Computed values

Calculations on tetragonal Ba1 Cu2 S1 Se1 (I4mm) with r²SCAN yield a fraction of the positive thermal expansion cancelled by negative-Grüneisen phonons at 300 K (r2SCAN) of 0.0 %.